* reaction Ir(cod)(Cp)* → Ir(Cp)* + cod* on Ir(111) precovered with 7.4 O per nm², 1.61 nm² cell, cod: 1,5-cyclooctadiene: rev-vdW-DF2 (remark: DFT didn't follow the whole path) Ir-C separation at the saddle point for the dissociating bond 2.71 angstrom, ν‡ (magnitude of the imaginary frequency, fixed slab) 20 cm^-1, net adsorbate charge at the transition state from Bader analysis 1.20 e, ZPE difference between transition state and initial state 0.01 eV